First-principles data

Task: estimate the HSE06 on r²SCAN geometries result for an O atom (bonded to 3 Ga; 2.45 Å from the defect) at an O vacancy (charge 0; the missing O was bonded to 2 Ga and 1 Zn; nearest metals Ga at 0.9 Å, Ga at 2.0 Å, Zn at 2.2 Å, Zn at 2.9 Å and Ga at 3.2 Å) in amorphous mixed oxide of indium, gallium and zinc in the atomic proportions 2:3:1 (remark: such values missed their lab check; a learned potential made the glass; includes a lasting rearrangement of the glass).
Answer: nuclear quadrupole coupling constant C_Q of ¹⁷O 5.52 MHz